[DFT (LDA)] palladium(II) oxide chloride in I4₁/amd, No. 141, neutral Pd vacancy, 30-atom cell, from the pure elements (remark: doubtful: it includes the strain energy of another functional's geometry): E_form = 1.88 eV
[DFT-HSE06] Ga5NP2As2 in Imm2, neutral P vacancy, 30-atom cell, from the pure elements (remark: doubtful: it includes the strain energy of another functional's geometry): E_form = 3.41 eV
[r2SCAN+SOC] Ca₂ScPt₇P₃ in I4̄m2, No. 119, neutral Pt vacancy (site 2 of 4), 26-atom cell, from the pure elements (remark: doubtful: it includes the strain energy of another functional's geometry): E_form = 1.71 eV
[DFT-PBEsol] KH3Cu2S2O10 in C2/m, neutral S interstitial, 36-atom cell, from the pure elements (remark: doubtful): E_form = 2.62 eV
[DFT-PBEsol] Y₆As₃TeS₂ in C2/m, No. 12, neutral S vacancy, 36-atom cell, from the pure elements (remark: doubtful: it relaxed to a cell whose proportions differ from the given one's by over 8%): E_form = 4.54 eV
[MACE-MPA-0 (machine-learned potential)] La2PdNi3Ga4 in P-4m2, neutral Ga vacancy (site 2 of 3), 30-atom cell, from the pure elements: E_form = 1.97 eV
[PET-OMat-S (machine-learned potential)] Ag₂ZnSiTe₄ in I4̄2m, No. 121, neutral Te vacancy, 32-atom cell, from the pure elements: E_form = 1.90 eV
[DFT-r2SCAN] Hf₃CrAl₂C₂ in P3m1, No. 156, neutral O interstitial, 32-atom cell, from the pure elements: E_form = -4.36 eV
[DFT-r2SCAN] WMo₃ in Pm3̄n, No. 223, neutral Mo vacancy, 32-atom cell, W-rich: E_form = 3.76 eV
[r2SCAN+rVV10+SOC] V₅Se₂S₂ in C2/m, No. 12, neutral S on the Se site, 27-atom cell, from the pure elements (remark: doubtful: it includes the strain energy of another functional's geometry): E_form = -0.69 eV
[DFT-PBEsol] Y3Rh9Sn3Si2 in P-62m, neutral Si vacancy, 34-atom cell, from the pure elements: E_form = 3.37 eV
[MACE-MPA-0 (machine-learned potential)] CeNiGa in P6̄2m, No. 189, neutral Ga vacancy, 27-atom cell, from the pure elements: E_form = 2.11 eV